amorphous HfO$_2$ with 6.7 OH/nm², reaction Hf(NMe2)4 → HfC8H24N4(H)* (in which the surface's O-H bond parts, with what it took from the surface in brackets; Hf(NMe2)4 = tetrakis(dimethylamido)hafnium) at a full inhibitor layer of pyrrole (bound by pyrrole + OH* → C4H4N* + H2O; 3.3 per nm²), less one molecule per cell,, slab cell with a surface area of 1.19 nm²
functional: HSE06-D3(BJ)//r2SCAN+rVV10
remark: not checked against measurements; from a constrained structure, not a true saddle; one patch of a glass that a learned potential made
transition-state energy (relative to the separated reactants): -1.65 eV
shift of the transition-state energy by the inhibitor (inhibited less uninhibited surface, each at its best site): 0.83 eV

amorphous Al$_2$O$_3$ with 7.2 OH/nm², reaction [C5H7O2]* + Mo(CO)6 → [C5H7O2]Mo(CO)5* + CO at a full inhibitor layer of acetylacetone (enol) (bound by Hacac + OH* → C5H7O2* + H2O; 3.6 per nm²), less one molecule per cell,, slab cell with a surface area of 1.11 nm²
functional: rev-vdW-DF2//r2SCAN+rVV10
remark: not checked against measurements; one patch of a glass that a learned potential made; the slab has a lower form
transition-state energy (relative to the separated reactants): 0.87 eV
activation barrier (from the adsorbed state): 1.25 eV
reaction energy (from the separated reactants to the adsorbed products): 0.40 eV
reaction energy (from the separated reactants to the separated products): 0.48 eV

Ru (0001), bare, reaction Hf(NMe2)4 → C8H23HfN4* + H* (by C-H scission; Hf(NMe2)4 = tetrakis(dimethylamido)hafnium) at a full inhibitor layer of 1-hexyne (bound by BuCCH → C6H9* + ½ H2; 6.3 per nm²), less one molecule per cell,, slab cell with a surface area of 1.57 nm²
functional: r2SCAN+rVV10
remark: not checked against measurements; from a constrained structure, not a true saddle
transition-state energy (relative to the separated reactants): 3.19 eV
activation barrier (from the adsorbed state): 3.79 eV
shift of the transition-state energy by the inhibitor (inhibited less uninhibited surface, each at its best site): 6.76 eV

W (110), bare, reaction Ru(EtCp)2 → Ru(EtCp)* + EtCp* (Ru(EtCp)2 = bis(ethylcyclopentadienyl)ruthenium) at a full inhibitor layer of bis(dimethylamino)dimethylsilane (bound by SiMe2(NMe2)2 → SiC4H12N* + C2H6N*; 1.3 per nm²), slab cell with a surface area of 1.48 nm²
functional: r2SCAN+rVV10
remark: not checked against measurements; from a constrained structure, not a true saddle; the inhibitors move aside, over an unknown barrier
transition-state energy (relative to the separated reactants): 1.89 eV
activation barrier (from the adsorbed state): 2.65 eV
shift of the transition-state energy by the inhibitor (inhibited less uninhibited surface, each at its best site): 5.30 eV

amorphous SiO$_2$ with 4.1 OH/nm², reaction OH* + Si(nBu)(OH)3 → C4H11O3Si* + H2O (Si(nBu)(OH)3 = butyltrihydroxysilane), slab cell with a surface area of 1.45 nm²
functional: rev-vdW-DF2//r2SCAN+rVV10
remark: r2SCAN+rVV10 missed its lab check on barriers; one patch of a glass that a learned potential made; the reference surface relaxed to a lower form; the slab has a lower form
transition-state energy (relative to the separated reactants): 0.01 eV

amorphous TiO2 with 4.1 OH per nm², reaction O-H* + Ru(EtCp)2 → O-Ru(EtCp)* + EtCpH (Ru(EtCp)2 = bis(ethylcyclopentadienyl)ruthenium) at a full inhibitor layer of acetylacetone (enol) (bound by Hacac + OH* → C5H7O2* + H2O; 2.0 per nm²), less one molecule per cell,, 1.46 nm² cell
functional: r2SCAN+rVV10
remark: not checked against measurements; one patch of a glass that a learned potential made
transition-state energy (relative to the separated reactants): 1.46 eV
activation barrier (from the adsorbed state): 2.43 eV
shift of the transition-state energy by the inhibitor (inhibited less uninhibited surface, each at its best site): 1.05 eV
reaction energy (from the separated reactants to the adsorbed products): 0.25 eV
reaction energy (from the separated reactants to the separated products): 1.27 eV

a-Si$_3$N$_4$ with 4.3 NH$_2$/nm² and 4.3 NH/nm², reaction [C11H19O2]* + RuO4 → [C11H19O2]O2RuO2* at a full inhibitor layer of 2,2,6,6-tetramethyl-3,5-heptanedione (enol) (bound by Hthd + NH2* → C11H19O2* + NH3; 1.7 per nm²), less one molecule per cell,, slab cell with a surface area of 1.16 nm²
functional: rev-vdW-DF2//r2SCAN+rVV10
remark: not checked against measurements; its edge-sharing tetrahedra may be unusually reactive; one patch of a glass that a learned potential made; the reference layer relaxed to a lower form; the slab has a lower form
transition-state energy (relative to the separated reactants): -0.21 eV
activation barrier (from the adsorbed state): 0.45 eV
reaction energy (from the separated reactants to the adsorbed products): -1.14 eV

clean (100)-oriented TiN surface, reaction Ru(EtCp)2 → C14H17Ru* + H* (by C-H scission, on the surface's metal atoms; Ru(EtCp)2 = bis(ethylcyclopentadienyl)ruthenium) at a full inhibitor layer of butanal (bound by butanal → C4H7O* + ½ H2; 5.6 per nm²), slab cell with a surface area of 1.78 nm²
functional: r2SCAN+rVV10
remark: not checked against measurements; a higher saddle may lie on the way; an unconfirmed saddle
transition-state energy (relative to the separated reactants): 2.42 eV
activation barrier (from the adsorbed state): 3.25 eV
shift of the transition-state energy by the inhibitor (inhibited less uninhibited surface, each at its best site): 2.09 eV

bare Mo(110), reaction HfCl4 → HfCl3* + Cl* at a full inhibitor layer of 3-hexyne (bound by hexyne → C6H9* + ½ H2; 3.3 per nm²), less one molecule per cell,, 1.54 nm² cell
functional: rev-vdW-DF2//r2SCAN+rVV10
remark: not checked against measurements; the top may be a constrained point on the way into the layer
transition-state energy (relative to the separated reactants): -0.12 eV
shift of the transition-state energy by the inhibitor (inhibited less uninhibited surface, each at its best site): 2.72 eV